First-principles data

orthorhombic MnGdO₃ [Pnma, #62] by r2SCAN+U → root-mean-square displacement of oxygen atoms along a at 298 K 0.080 angstrom, rms vibrational amplitude of O in the b direction at 298 K 0.076 angstrom, 298 K rms displacement ⟨u_c²⟩^(1/2) of oxygen atoms 0.075 angstrom